Task: estimate the GGA-PBEsol result for Al4HfZr2C6 (R-3m).
Answer: volume 11.9 Å³ per atom

Q: What does r²SCAN give for Y-site Sr (Sr_Y) in YFePd6 (P4/mmm) (1 out of 4)?
A: The density of states within about 0.4 eV of the Fermi level is 0.645 states/eV per atom, the spin polarisation near the Fermi level is -21.73 %, the net spin moment of the cell is 17.95 μB and the largest spin moment on one atom is 3.641 μB.

Task: estimate the r2SCAN+rVV10 result for Ru2RhAl3 (P4/mmm).
Answer: density of states within about 0.4 eV of the Fermi level 0.549 states/eV per atom

Task: estimate the DD-r2SCANH result for a neutral Sb monovacancy (V_Sb) in GaB4P4Sb (I-4) (40-atom supercell) (remark: doubtful: the moment doesn't fit the electron count, so bands are partly filled on this k-mesh).
Answer: calculated widest gap near the Fermi level 0.414 eV, calculated gap between filled and empty levels 0.000 eV, net spin moment of the cell 0.748 μB and largest spin moment on one atom 0.071 μB

Task: estimate the r²SCAN result for MgCu2SiSe3Te (Cm).
Answer: lattice constant a 8.221 Å, lattice constant b 8.181 Å and lattice constant c 6.846 Å

Q: What does rev-vdW-DF2 give for a (100) surface slab of CaSn4Se6 (slab thickness of about 9 Å, indexed in the ordered cell, Se atoms nearest the surface replaced with S)?
A: The work function is 4.86 eV.

Q: What does HSE give for the (101) surface of LaY5Al4 (P4/mmm) (10.5 Å film)?
A: The calculated band gap is 0.00 eV.

Task: estimate the DFT-LDA result for the (110) surface of MnPd4Al5 (P4/mmm) (8.5 Å thick film).
Answer: net magnetic moment 0.27 μB per atom

Q: What does r²SCAN give for the (100) surface of Zr2TiSi2 (P4/mbm) (3.4 Å thick film)?
A: The density of states within about 0.2 eV of the Fermi level is 1.101 states/eV per atom.

Task: estimate the WC result for Au8MgIn15 (F-43m) (remark: doubtful).
Answer: density of states within about 0.4 eV of the Fermi level 0.321 states/eV per atom

Task: estimate the GGA-PBEsol result for Ag substituting for Cu (site 2 of 2) in Cu2ZnSiS4 (Pc) (1 in 8).
Answer: substitution energy 0.52 eV

Task: estimate the MS2 result for marcasite-type RuN2.
Answer: density of states within about 0.4 eV of the Fermi level 0.386 states/eV per atom

Task: estimate the HSE12 result for the (100) surface of ScSeS (P-1) (14.9 Å thick film).
Answer: ionization potential 5.23 eV

Task: estimate the r²SCAN result for C-site Si (Si_C) in Ti3CN2 (P21/m) (1 out of 4).
Answer: lattice constant a 4.339 Å, lattice constant b 4.329 Å, lattice constant c 6.846 Å, mean distance from the doped site to its 6 nearest neighbours 2.306 Å and change in volume per atom 5.015 %

Task: estimate the GGA-PBEsol result for the (110) surface of LaYInGa (F-43m) (5.3 Å thick film).
Answer: surface energy 0.96 J/m²

Task: estimate the r²SCAN result for a neutral Co monovacancy (V_Co) in TiCrCo2 (P4/mmm) (32-atom supercell, referenced to the pure elements) (remark: doubtful).
Answer: formation energy 2.21 eV

Q: What does r²SCAN give for the (100) surface of Ta3Ni4 (I4/mmm) (7.8 Å thick film)?
A: The mean distance to the nearest neighbour is 2.495 Å, the distance between the film's outermost nuclei is 6.136 Å and the shortest distance between two atoms is 2.447 Å.

Task: estimate the rVV10 result for Mo3S2SeTe3 (Cm).
Answer: volume 22.9 Å³ per atom

Q: What does HSE06+D3(BJ) give for Al2TeSe (P3m1)?
A: The calculated widest gap near the Fermi level is 1.676 eV and the calculated gap between filled and empty levels is 1.676 eV.

Q: What does r2SCAN+D3(BJ) give for a 2D slab of ZrSHBr (R3m) (4 monolayers) (remark: doubtful: the gap is so narrow that the bands may be crossed or inverted)?
A: The calculated smallest direct gap is 0.016 eV.

Task: estimate the vdW-DF2 result for Ti-site Sb (Sb_Ti) in Hf4TiS10 (P-3m1) (1 out of 4) (remark: doubtful: the moment doesn't fit the electron count, so bands are partly filled on this k-mesh).
Answer: net spin moment of the cell 0.558 μB and largest spin moment on one atom 0.077 μB

Task: estimate the GGA-PBEsol result for Zn-site Sn (Sn_Zn) in ZnGeO3 (Pnma) (1 out of 8).
Answer: substitution energy 2.37 eV

Q: What does rev-vdW-DF2 give for InGe6Te8 (R-3)?
A: The volume is 30.1 Å³ per atom.

Task: estimate the EAM (force field) result for the (110) surface of Ti5Co3Al2 (P4/mmm) (4.0 Å thick film).
Answer: surface energy 1.49 J/m²